Simulation summary

Task: estimate the LAK result for vacancy-ordered double perovskite Rb2SeBr6 [Fm-3m] (+1.2% [111] uniaxial strain).
Answer: m_h* (harmonic average over directions) 1.879 m0

Q: What does DFT (r2SCAN) give for ordered Ti0.5Zr0.5O2 [C2/m]?
A: The unit-cell parameter a is 12.70 Å, the b-axis length is 3.865 Å, the cell length c is 6.815 Å, the D_calc is 4.206 g/cc, the ⟨d_NN⟩ is 1.914 Å and the conventional-cell β is 106.5 deg.
Measurements on Ti0.5Zr0.5O2 (orthorhombic, Pbcn) find a density of 5.15 g/cm³ (theoretical density from unit cell).